{"compound": "CoCu5Sn6", "space_group": "R-3", "system": "(11-20) surface, 10.6 Å film", "method": "HSE06 hybrid DFT", "WF [eV]": 4.44}
{"compound": "Hf2RuRh", "space_group": "Fm-3m", "system": "(110) surface, 4.6 Å film", "method": "BEEF-vdW", "WF [eV]": 4.19}
{"compound": "TaW₅Mo₆(001) surface", "space_group": "No. 71", "system": "20.1 Å thin film", "method": "r²SCAN+SOC", "WF [eV]": 4.70}
{"compound": "MoCrC(112̄0) surface", "space_group": "No. 156", "system": "7.3 Å thin film", "method": "DFT-LDA", "WF [eV]": 4.41}
{"compound": "Co₃Sn₄(101̄1) surface", "space_group": "No. 166", "system": "10.3 Å thin film", "method": "HSE06 hybrid DFT", "WF [eV]": 4.33}
{"compound": "V₃Te₂", "space_group": "No. 139", "system": "free-standing 2D crystal, layer number N = 1", "method": "rVV10", "WF [eV]": 4.01}
{"compound": "La₂Ir", "system": "slab model of the (101̄0) surface, ≈11-Å-thick layer", "method": "HSE06 hybrid DFT", "WF [eV]": 2.53}
{"compound": "NbIr₈(100) surface", "space_group": "No. 139", "system": "8.2 Å thin film", "method": "DFT-LDA", "WF [eV]": 4.49}
{"compound": "Mn₂FeGe(110) surface", "space_group": "No. 216", "system": "10.0 Å thin film", "method": "DFT (PBEsol)", "remark": "doubtful", "WF [eV]": 4.73}
{"compound": "Zr2CSi", "space_group": "Pmn21", "system": "(100) surface, 6.4 Å film", "method": "TM", "WF [eV]": 3.21}
{"compound": "FeNi6", "space_group": "R-3", "system": "(10-11) surface, 12.3 Å film", "method": "GAM", "WF [eV]": 4.26}
{"compound": "YCu₄Zn₂(100) surface", "space_group": "No. 139", "system": "15.9 Å thin film", "method": "r²SCAN+SOC", "WF [eV]": 4.17}